Task: estimate the DFT-HSE06 result for a neutral Na monovacancy (VNa) (5-fold site) in Na3Tl2Br5 (#12) (30-atom host supercell).
Answer: calculated widest gap near the Fermi level 4.243 eV and calculated gap between filled and empty levels 0.000 eV

Q: What does DFT-r2SCAN give for the (11-20) surface plane of Mg3Ga (#187) (4.8-Å-thick slab)?
A: The mean distance to the nearest neighbour is 2.851 Å, the distance between the film's outermost nuclei is 3.107 Å and the shortest distance between two atoms is 2.757 Å.

Q: What does DFT-r2SCAN give for GaBP2 (#156)?
A: The electron effective mass is 0.39 electron masses.

Q: What does DFT-HSE06 give for substitutional S on the O site (SO) (site 4 of 6) in Ta2GeO6 (#9) (1 in every 24 substituted)?
A: The calculated widest gap near the Fermi level is 3.210 eV and the calculated gap between filled and empty levels is 3.210 eV.